[r²SCAN+rVV10] OH adsorbed on hydroxylated monoclinic HfO2(-111), with 2.3 terminal OH and 2.3 bridging OH per nm², molecularly adsorbed at 0.76 per nm²: shortest bond from adsorbate O to surface Hf = 2.21 Å, largest change in oxygen-hydrogen bond length on adsorption = -0.010 Å